Computed values

Q: What does r²SCAN give for cubic hafnium iridium silicide (Hf₆Ir₁₆Si₇) in Fm-3m?
A: The net spin moment is 0.0 μB/atom.

Q: What does r²SCAN give for NaCo2As2 in I4/mmm?
A: The net spin moment is 0.0 μB/atom.

Task: estimate the r²SCAN result for cubic MnPd₂Cu intermetallic in Fm-3m.
Answer: net spin moment 1.2 μB/atom

Task: estimate the r2SCAN+U+rVV10 result for Zn2CoMnO4 in Pc.
Answer: net spin moment 0.0 μB/atom

Task: estimate the r²SCAN result for monoclinic tin hydride (SnH₄) in C2/c.
Answer: net spin moment 0.0 μB/atom

Q: What does PBE give for monoclinic palladium arsenide (Pd₅As) in C2/m?
A: The net spin moment is 0.0 μB/atom.

Q: What does r2SCAN+U give for triclinic strontium iron tungsten oxide (Sr₂FeWO₆) in P1?
A: The net spin moment is 0.0 μB/atom.

Q: What does HSEsol give for cubic cesium potassium antimonide (Cs₂KSb) in F-43m?
A: The net spin moment is 0.0 μB/atom.

Task: estimate the HSE06 result for orthorhombic cesium iron oxide (CsFeO₂) in Ima2.
Answer: net spin moment 0.0 μB/atom

Task: estimate the r²SCAN result for orthorhombic scandium copper telluride (Sc₇Cu₂Te₂) in Imm2.
Answer: net spin moment 0.2 μB/atom

Q: What does PBE give for cubic chromium nitride (CrN) in Pm-3m?
A: The net spin moment is 0.0 μB/atom.

Task: estimate the r2SCAN+U result for cubic nickel oxide (Ni₃O₄) in Fd-3m.
Answer: net spin moment 0.0 μB/atom